DFT results

Cu₂Y₂Mg in P4/mbm, no. 127, neutral native yttrium interstitial, calculated in a cell of 30 atoms; LDA; near-Fermi-level density of states (DOS, window half-width ≈ 0.4 eV): 0.752 states/eV per atom
Ga₅Zn₃ in R3̄m, no. 166, silver-for-zinc substitution, sublattice concentration 1/12; r²SCAN (remark: doubtful); near-Fermi-level density of states (DOS, window half-width ≈ 0.4 eV): 0.337 states/eV per atom
Ga₅ZnO₈ in I4̄m2, no. 119, neutral hydrogen interstitial, calculated in a cell of 28 atoms; r²SCAN; near-Fermi-level density of states (DOS, window half-width ≈ 0.4 eV): 0.046 states/eV per atom
Cr3Si-type SnMo₃, gallium-for-molybdenum substitution, sublattice concentration 1/24; r²SCAN; near-Fermi-level density of states (DOS, window half-width ≈ 0.4 eV): 0.563 states/eV per atom
V4AuC3 in P63/mmc, Ga substituting for Au, 25% Ga; vdW-DF-C09; near-Fermi-level density of states (DOS, window half-width ≈ 0.4 eV): 0.531 states/eV per atom
Co2PtNi9 in P4/mmm, Cu substituting for Ni (site 1 of 4), 5.56% Cu; WC; near-Fermi-level density of states (DOS, window half-width ≈ 0.4 eV): 1.346 states/eV per atom; spin polarisation in the vicinity of the Fermi level: -65.71 %; total spin magnetic moment of the cell: 18.52 μ_B; maximum atom-resolved spin moment: 1.763 μ_B
RuHf₂Ge₂ in P4/mbm, no. 127, neutral ruthenium vacancy, calculated in a cell of 30 atoms; mBEEF; near-Fermi-level density of states (DOS, window half-width ≈ 0.4 eV): 0.355 states/eV per atom
Bi₃Mg₃Ca in R3̄, no. 148; GGA-PBEsol; near-Fermi-level density of states (DOS, window half-width ≈ 0.4 eV): 0.498 states/eV per atom
Sc2ZnGa in P4/mmm, Al substituting for Ga, 1 in 8; HSE; near-Fermi-level density of states (DOS, window half-width ≈ 0.4 eV): 0.456 states/eV per atom
ordered BaIn₂.₅Al₁.₅ in P4̄m2, no. 115, neutral aluminum vacancy (4-fold site), calculated in a cell of 30 atoms; GGA-PBEsol; near-Fermi-level density of states (DOS, window half-width ≈ 0.4 eV): 0.316 states/eV per atom
ordered LaTe₀.₇₅S₀.₂₅ in R3̄m, no. 166; GGA-PBEsol; near-Fermi-level density of states (DOS, window half-width ≈ 0.4 eV): 0.628 states/eV per atom
Ga₆CoBa in P4/mmm, no. 123, zinc-for-gallium substitution (next to 5 Ga), x_Zn = 8.33%; GGA-PBEsol; near-Fermi-level density of states (DOS, window half-width ≈ 0.4 eV): 0.517 states/eV per atom